{"compound": "monoclinic La3Ge2Si2", "space_group": "C2/m, no. 12", "method": "the RPA on formation and cohesion (on r2SCAN's orbitals)", "formation energy E_f at the RPA level [eV atom⁻¹]": -0.77}
{"compound": "monoclinic HgMoO4", "space_group": "C2/c, no. 15", "system": "(010) slab", "method": "r²SCAN", "surface energy per unit area [J/m2]": 0.36}
{"compound": "tetragonal MnGaSi", "space_group": "I4/mmm, no. 139", "method": "PBEsol+DMFT at 600 K with a fixed double counting", "smaller of the magnetic-ion shares of the valence and conduction band edge states in DMFT, taken as 0 when no gap exists or a wide band sets it [%]": 0.00, "DMFT lasting moment m averaged over the Mn sites [μB]": 0.30}
{"compound": "monoclinic BaMn2Fe4O11", "space_group": "Cc, no. 9", "method": "the RPA on the spins' coupling (on r2SCAN+U's orbitals)", "FM stabilisation energy in the random-phase approximation (RPA) [meV per magnetic atom]": -156}
{"compound": "orthorhombic MgVO3", "space_group": "Cmcm, no. 63", "method": "HSE06", "remark": "the magnetic order is undecided", "magnetic moment [Bohr magnetons per atom]": 0.00}
{"compound": "olivine-type CaYGaO4", "method": "r²SCAN", "magnetic moment [Bohr magnetons per atom]": 0.00}
{"compound": "chalcopyrite CdSnP2", "space_group": "I-42d, no. 122", "method": "AFQMC on cohesion (against r2SCAN)", "auxiliary-field quantum Monte Carlo correction to the cohesive energy [eV atom⁻¹]": 0.11}
{"compound": "rhombohedral CdInAsS", "space_group": "R3m, no. 160", "method": "r2SCAN+rVV10", "formation enthalpy [eV atom⁻¹]": -0.55}
{"compound": "monoclinic ZnAl2Se2S2", "space_group": "C2, no. 5", "method": "G0W0 with spin-orbit coupling", "calculated band-gap energy [eV]": 4.21}
{"compound": "cubic Fe2Pt", "space_group": "Fd-3m, no. 227", "system": "(110) slab", "method": "r²SCAN", "surface energy per unit area [J/m2]": 2.09}
{"compound": "CuGeSiP3", "space_group": "Cm", "method": "r²SCAN", "shear modulus of elasticity [GPa]": 60.5, "tensile modulus [GPa]": 150}
{"compound": "orthorhombic Ba3FeO5", "space_group": "Pnma, no. 62", "method": "HSE06", "formation enthalpy [eV atom⁻¹]": -2.31}